## Ga2Al3NAs4 in I-4m2
GFN1-xTB (tight binding) results
min. optical phonon freq. at Γ (imag. as negative): 43.93 1/cm

## half-Heusler ScPtSb
DFT-PBEsol results
min. optical phonon freq. at Γ (imag. as negative): 158.3 1/cm

## zirconium tin telluride ZrSnTe in P4/nmm, No. 129
DFT-PBE results
min. optical phonon freq. at Γ (imag. as negative): 75.99 1/cm

## tungsten titanium oxide WTiO₄ in Pnc2, No. 30
PET-OMAD-S (machine-learned potential) results
min. optical phonon freq. at Γ (imag. as negative): -109.8 1/cm

## barium calcium titanium oxide BaCaTi₂O₆ in P4/mmm, No. 123, under biaxial strain of +1% in the (001) plane
PET-MAD-S 1.6+D3(BJ) (machine-learned potential) results
min. optical phonon freq. at Γ (imag. as negative): -169.3 1/cm

## sulvanite Cu₃VS₄
WC results
min. optical phonon freq. at Γ (imag. as negative): 88.19 1/cm

## PdCuIn4 in I422
MACE-MPA-0 (machine-learned potential) results
min. optical phonon freq. at Γ (imag. as negative): 63.70 1/cm

## Zn4S3Te in P3m1
Stillinger-Weber (force field) results
min. optical phonon freq. at Γ (imag. as negative): 55.13 1/cm

## InTe (indium(II) telluride) in P6₃/mmc, No. 194, under biaxial strain of -3.6% in the (0001) plane, other dimensions fixed
PBE+D3(BJ) results
min. optical phonon freq. at Γ (imag. as negative): 21.12 1/cm

## Ge3Si in R3m, -1.2% biaxial strain in the (11-20) plane
DFT-PBEsol results
min. optical phonon freq. at Γ (imag. as negative): 60.85 1/cm

## In₂Al₂AsSb₃ in R3m, No. 160
PET-OMAD-S (machine-learned potential) results
min. optical phonon freq. at Γ (imag. as negative): 29.34 1/cm

## Hf₃Zr intermetallic in Pmm2, No. 25, under biaxial strain of +2.4% in the (010) plane
DFT-PBEsol results
min. optical phonon freq. at Γ (imag. as negative): 58.24 1/cm

## Al₂NP in P3m1, No. 156
PET-OMAD-S (machine-learned potential) results
min. optical phonon freq. at Γ (imag. as negative): 27.11 1/cm

## AuAgPdSn in P3m1
PET-OMat-S (machine-learned potential) results
min. optical phonon freq. at Γ (imag. as negative): 78.02 1/cm

## calcium zirconium tin oxide Ca₂ZrSnO₆ in I4/m, No. 87
SevenNet-0 (machine-learned potential) results
min. optical phonon freq. at Γ (imag. as negative): -170.0 1/cm

## CaSrSn2O6 in P4/mmm, at 4 GPa
rigid-ion Morse (force field) results
min. optical phonon freq. at Γ (imag. as negative): -169.0 1/cm